First-principles data

BaSe3 (C2/m) | DFT-PBEsol | lowest Γ-point phonon frequency excluding acoustic modes (imaginary reported as negative): -161.7 cm-1
W2GaP (P4mm) | hybrid DFT (HSE06) | lowest Γ-point phonon frequency excluding acoustic modes (imaginary reported as negative): 130.4 cm-1
Ta3Ge4Si2 (C222) | PET-MAD-S 1.6 (machine-learned potential) | lowest Γ-point phonon frequency excluding acoustic modes (imaginary reported as negative): 112.8 cm-1
Pb2GeSe2Te (P3m1) | hybrid DFT (HSE06) | lowest Γ-point phonon frequency excluding acoustic modes (imaginary reported as negative): 39.65 cm-1
Ni2CuIn (P4/mmm) | vdW-DF3-opt2 | lowest Γ-point phonon frequency excluding acoustic modes (imaginary reported as negative): 120.0 cm-1
B1 ZnO, -1.5% strain along the [111] axis, no transverse cell relaxation | r2SCAN+D4 | lowest Γ-point phonon frequency excluding acoustic modes (imaginary reported as negative): 258.9 cm-1 | one-third of the trace of the high-frequency dielectric tensor: 4.701 | zero-frequency electronic refractive index (directional average): 2.168 | Δn (ne − no): -0.012; vs lab value: unstrained ZnO (wurtzite, P63mc): electronic permittivity = 3.72 (low temperature), refractive index = 2.029 (one of two listed values); unstrained ZnO (zincite, P63mc): size of the birefringence = 0.016 (at 589 nm, natural crystal, 99.63% ZnO)
LiInSSe (I212121) | r2SCAN+D3(BJ) | lowest Γ-point phonon frequency excluding acoustic modes (imaginary reported as negative): 74.97 cm-1 | one-third of the trace of the high-frequency dielectric tensor: 5.040 | zero-frequency electronic refractive index (directional average): 2.245
Ba4AsTe2I (I4/mmm), lattice parameters set to Ba4SbTe2I values | DFT (r2SCAN) | lowest Γ-point phonon frequency excluding acoustic modes (imaginary reported as negative): 40.29 cm-1
Ga5N2As3 (R3m) | PET-MAD-S 1.6 (machine-learned potential) | lowest Γ-point phonon frequency excluding acoustic modes (imaginary reported as negative): 49.94 cm-1
epsilon-InSe, +1% uniaxial deformation along [11-20] | HSE06+D3 | lowest Γ-point phonon frequency excluding acoustic modes (imaginary reported as negative): 12.78 cm-1
ZnGa4P4S (R3m) | MACE-MPA-0 (machine-learned potential) | lowest Γ-point phonon frequency excluding acoustic modes (imaginary reported as negative): 51.38 cm-1
TaPd (P4/nmm), -0.8% uniaxial strain along [100] | EAM (force field) | lowest Γ-point phonon frequency excluding acoustic modes (imaginary reported as negative): 113.4 cm-1
Mg4ZnSn (P4/mmm) | PET-OMAD-S (machine-learned potential) | lowest Γ-point phonon frequency excluding acoustic modes (imaginary reported as negative): 79.72 cm-1
RbLiO6 (C2/m) | DFT (r2SCAN) | lowest Γ-point phonon frequency excluding acoustic modes (imaginary reported as negative): -200.7 cm-1
RbTaN2 (R-3m) | DFT-PBEsol | lowest Γ-point phonon frequency excluding acoustic modes (imaginary reported as negative): -60.70 cm-1
GaAl3N3As (Cm) | DFT (r2SCAN) | lowest Γ-point phonon frequency excluding acoustic modes (imaginary reported as negative): 112.7 cm-1
SnGeC (P3m1) | DFT-PBEsol | lowest Γ-point phonon frequency excluding acoustic modes (imaginary reported as negative): -399.8 cm-1
Hf2S2SeTe (P3m1) | rVV10 | lowest Γ-point phonon frequency excluding acoustic modes (imaginary reported as negative): 21.27 cm-1
GaTaSe4 (P2/c) | DFT-PBEsol | lowest Γ-point phonon frequency excluding acoustic modes (imaginary reported as negative): -38.31 cm-1
half-Heusler HfIrBi | DFT (LDA) | lowest Γ-point phonon frequency excluding acoustic modes (imaginary reported as negative): 141.8 cm-1
RuGe2Al6 (P-62m) | DFT-PBEsol | lowest Γ-point phonon frequency excluding acoustic modes (imaginary reported as negative): 89.20 cm-1
TaNi (P4/nmm), biaxial ε∥ = +1.5%, (001) plane | DFT (r2SCAN) | lowest Γ-point phonon frequency excluding acoustic modes (imaginary reported as negative): 139.6 cm-1
Cd6Te5Se (Cm) | bond-order (force field) | lowest Γ-point phonon frequency excluding acoustic modes (imaginary reported as negative): 40.19 cm-1
RbMgInBr6 (P312) | PET-OMAD-S (machine-learned potential) | lowest Γ-point phonon frequency excluding acoustic modes (imaginary reported as negative): 37.87 cm-1
Mg3ZnGe2O8 (P-3m1) | DFT (r2SCAN) | lowest Γ-point phonon frequency excluding acoustic modes (imaginary reported as negative): 121.4 cm-1 | average lattice thermal conductivity at room temperature: 4.017 W/(m·K) | phonon thermal conductivity perpendicular to the c-axis at room temperature: 3.092 W/(m·K) | c-axis phonon thermal conductivity κph at room temperature: 5.865 W/(m·K) | orientation-averaged phonon thermal conductivity at room temperature for isotopically pure material: 4.104 W/(m·K)
InAlPAs (R3m), +0.5% biaxial strain in the (0001) plane | DFT-PBEsol | lowest Γ-point phonon frequency excluding acoustic modes (imaginary reported as negative): 60.29 cm-1 | average lattice thermal conductivity at room temperature: 31.24 W/(m·K) | phonon thermal conductivity perpendicular to the c-axis at room temperature: 33.68 W/(m·K) | c-axis phonon thermal conductivity κph at room temperature: 26.36 W/(m·K) | orientation-averaged phonon thermal conductivity at room temperature for isotopically pure material: 31.33 W/(m·K)
2H-Au | SevenNet-0 (machine-learned potential) | lowest Γ-point phonon frequency excluding acoustic modes (imaginary reported as negative): 34.68 cm-1
Pb3SnO (Pm-3m) | hybrid DFT (HSE06) | lowest Γ-point phonon frequency excluding acoustic modes (imaginary reported as negative): -73.59 cm-1
VIr5 (Cmmm) | DFT-PBEsol | lowest Γ-point phonon frequency excluding acoustic modes (imaginary reported as negative): 114.4 cm-1
Sn3GeSi2 (Imm2) | DFT (r2SCAN) | lowest Γ-point phonon frequency excluding acoustic modes (imaginary reported as negative): 50.63 cm-1
Ba4SeS2Te (Pmmm) | DFT (r2SCAN) | lowest Γ-point phonon frequency excluding acoustic modes (imaginary reported as negative): 41.78 cm-1 | one-third of the trace of the high-frequency dielectric tensor: 4.736 | zero-frequency electronic refractive index (directional average): 2.176
VIr3 (Pm-3m), -1.5% uniaxial strain along [001] | optB88-vdW | lowest Γ-point phonon frequency excluding acoustic modes (imaginary reported as negative): 110.7 cm-1